Calculated properties

* TbAuSn [P63mc, No. 186]: HSE06 hybrid DFT thermoelectric power of the undoped crystal at 300 K -14 uV/K, thermoelectric power of the undoped crystal at 600 K -20 uV/K, thermoelectric power of the undoped crystal at 900 K -19 uV/K
* CaMnSn [P4/nmm]: r2SCAN meta-GGA mean on-site force constant Φ_ii of Ca 59 N/m, mean on-site force constant Φ_ii of Mn 82 N/m, mean on-site force constant Φ_ii of Sn 102 N/m
* Bi4Se3S3 [Pmc21]: r2SCAN+rVV10 rms vibrational amplitude of Bi in the a direction at 298 K 0.115 Å, rms displacement of Bi along the b axis at 298 K 0.124 Å, rms vibrational amplitude of bismuth in the c direction at 298 K 0.127 Å, rms vibrational amplitude of Se in the a direction at 298 K 0.108 Å, rms displacement of Se along the b axis at 298 K 0.110 Å, rms vibrational amplitude of selenium in the c direction at 298 K 0.112 Å
* Heusler Ni2ZrIn [Fm-3m, No. 225]: r2SCAN meta-GGA phonon free energy at 50 K 26 meV atom⁻¹, phonon free energy at 100 K 21 meV atom⁻¹, phonon free energy at 200 K 0.0 meV atom⁻¹, phonon free energy at 298 K -33 meV atom⁻¹, phonon free energy at 600 K -177 meV atom⁻¹, phonon free energy at 1000 K -429 meV atom⁻¹
* Gd4Zr3O12 [P1, No. 1]: r2SCAN meta-GGA V/N 13 Å³/atom
* Sr2Fe2OS2F2 [I4/mmm, No. 139]: r2SCAN meta-GGA ΔE_f -2.4 eV per atom
* Li4NpO5 [I4/m, No. 87]: r2SCAN and HSE06 highest polar LO phonon frequency 774 1/cm
* BaGe2F6 [C2/c, No. 15], conduction electrons: r2SCAN + spin-orbit coupling thermopower S with 1e+18 carriers/cm³ at 900 K -793 uV/K, thermopower S with 1e+19 carriers/cm³ at 900 K -595 uV/K, thermopower S with 1e+20 carriers/cm³ at 900 K -396 uV/K, thermopower S with 1e+21 carriers/cm³ at 900 K -196 uV/K